We ran r2SCAN on C₆Nb₅Ta in C2/m and found that its colour CIELAB (L*) is 72, its colour CIELAB (a*) is 3, its colour CIELAB (b*) is 13 and its colour CIELAB (C*) is 13.
When Hf₄N₆Zr in Cmcm is calculated with r2SCAN, the colour CIELAB (L*) is 49, the colour CIELAB (a*) is 10, the colour CIELAB (b*) is -2 and the colour CIELAB (C*) is 10.
We ran r2SCAN on Ca2Pd3InGe4 in P-4m2 and found that its colour CIELAB (L*) is 75, its colour CIELAB (a*) is 7, its colour CIELAB (b*) is 13 and its colour CIELAB (C*) is 15.
When Nb2PtAu in I4/mmm is calculated with r2SCAN, the colour CIELAB (L*) is 81, the colour CIELAB (a*) is 2, the colour CIELAB (b*) is 9 and the colour CIELAB (C*) is 10.
We ran r2SCAN on CaGe₂PdZn in I4̄m2 and found that its colour CIELAB (L*) is 71, its colour CIELAB (a*) is 4, its colour CIELAB (b*) is -5 and its colour CIELAB (C*) is 7.
When AgScSn in P6̄2m is calculated with r2SCAN, the colour CIELAB (L*) is 76, the colour CIELAB (a*) is 2, the colour CIELAB (b*) is -1 and the colour CIELAB (C*) is 2.
We ran r2SCAN on AgSiY in P6̄2m and found that its colour CIELAB (L*) is 74, its colour CIELAB (a*) is 0.00, its colour CIELAB (b*) is -2 and its colour CIELAB (C*) is 2.
When CrInZr₂ in P4/mmm is calculated with r2SCAN, the colour CIELAB (L*) is 79, the colour CIELAB (a*) is 0.00, the colour CIELAB (b*) is 0.00 and the colour CIELAB (C*) is 0.00.
When CaPd₂Y in Fm3̄m is calculated with r2SCAN, the colour CIELAB (L*) is 79, the colour CIELAB (a*) is 4, the colour CIELAB (b*) is 18 and the colour CIELAB (C*) is 18.
When As₂NiV in Pnma is calculated with r2SCAN, the colour CIELAB (L*) is 76, the colour CIELAB (a*) is 1, the colour CIELAB (b*) is 2 and the colour CIELAB (C*) is 2.
When NbNiRhZn in I4̄m2 is calculated with r2SCAN, the colour CIELAB (L*) is 80, the colour CIELAB (a*) is -2, the colour CIELAB (b*) is 2 and the colour CIELAB (C*) is 3.
We ran r2SCAN on BaCaSn3 in P42/mmc and found that its colour CIELAB (L*) is 76, its colour CIELAB (a*) is -1, its colour CIELAB (b*) is 1 and its colour CIELAB (C*) is 2.
We ran r2SCAN on Ag₃Ca₃Ga₈ in Immm and found that its colour CIELAB (L*) is 82, its colour CIELAB (a*) is 0.00, its colour CIELAB (b*) is 0.00 and its colour CIELAB (C*) is 1.
When Pd₃YZn₂ in P6/mmm is calculated with r2SCAN, the colour CIELAB (L*) is 82, the colour CIELAB (a*) is -2, the colour CIELAB (b*) is 0.00 and the colour CIELAB (C*) is 2.
We ran r2SCAN on Sr4MgGa2 in R-3m and found that its colour CIELAB (L*) is 77, its colour CIELAB (a*) is -2, its colour CIELAB (b*) is -5 and its colour CIELAB (C*) is 6.
When In₂Sc in Cmmm is calculated with r2SCAN, the colour CIELAB (L*) is 82, the colour CIELAB (a*) is 0.00, the colour CIELAB (b*) is 1 and the colour CIELAB (C*) is 1.
When AuCTaTi in R3m is calculated with r2SCAN, the colour CIELAB (L*) is 76, the colour CIELAB (a*) is 9, the colour CIELAB (b*) is 1 and the colour CIELAB (C*) is 9.
We ran r2SCAN on BaMg2PtSi in I4mm and found that its colour CIELAB (L*) is 80, its colour CIELAB (a*) is -5, its colour CIELAB (b*) is 7 and its colour CIELAB (C*) is 9.
When BaLaNi2Sb2 in P-3m1 is calculated with r2SCAN+rVV10, the colour CIELAB (L*) is 63, the colour CIELAB (a*) is 10, the colour CIELAB (b*) is 6 and the colour CIELAB (C*) is 12.
We ran r2SCAN on GaNi in C2/m and found that its colour CIELAB (L*) is 75, its colour CIELAB (a*) is 5, its colour CIELAB (b*) is 7 and its colour CIELAB (C*) is 8.
When Co₃Ni in Pm3̄m is calculated with r2SCAN, the colour CIELAB (L*) is 81, the colour CIELAB (a*) is 4, the colour CIELAB (b*) is 1 and the colour CIELAB (C*) is 4.
When Ca₂In₆Mg in P6/mmm is calculated with r2SCAN, the colour CIELAB (L*) is 88, the colour CIELAB (a*) is 1, the colour CIELAB (b*) is 3 and the colour CIELAB (C*) is 3.
When GeNb₂V₃ in P6₃/mmc is calculated with r2SCAN, the colour CIELAB (L*) is 81, the colour CIELAB (a*) is 2, the colour CIELAB (b*) is 2 and the colour CIELAB (C*) is 3.
When Sr7Pt3 in Pnma is calculated with r2SCAN, the colour CIELAB (L*) is 79, the colour CIELAB (a*) is -6, the colour CIELAB (b*) is 18 and the colour CIELAB (C*) is 19.
When Al₈PtY₂ in P4/mmm is calculated with r2SCAN, the colour CIELAB (L*) is 79, the colour CIELAB (a*) is 0.00, the colour CIELAB (b*) is -3 and the colour CIELAB (C*) is 3.
When AsB₂Ta₅ in I4/mcm is calculated with r2SCAN, the colour CIELAB (L*) is 77, the colour CIELAB (a*) is 1, the colour CIELAB (b*) is 3 and the colour CIELAB (C*) is 3.
When Mg₈Pd₂Si in C2/m is calculated with r2SCAN, the colour CIELAB (L*) is 87, the colour CIELAB (a*) is -1, the colour CIELAB (b*) is 0.00 and the colour CIELAB (C*) is 1.
We ran r2SCAN on C14 Os₂Tb and found that its colour CIELAB (L*) is 83, its colour CIELAB (a*) is 3, its colour CIELAB (b*) is 3 and its colour CIELAB (C*) is 4.
When AgSi₂Y₂ in P4/mbm is calculated with r2SCAN, the colour CIELAB (L*) is 71, the colour CIELAB (a*) is 2, the colour CIELAB (b*) is -4 and the colour CIELAB (C*) is 4.
When Ca2Rh2Sn in P4/mbm is calculated with r2SCAN, the colour CIELAB (L*) is 76, the colour CIELAB (a*) is -2, the colour CIELAB (b*) is -3 and the colour CIELAB (C*) is 4.
When Mg2AuBi in P4/mmm is calculated with r2SCAN, the colour CIELAB (L*) is 91, the colour CIELAB (a*) is 1, the colour CIELAB (b*) is 11 and the colour CIELAB (C*) is 11.
We ran r2SCAN on Zr3CuO in Cmcm and found that its colour CIELAB (L*) is 79, its colour CIELAB (a*) is 0.00, its colour CIELAB (b*) is 4 and its colour CIELAB (C*) is 4.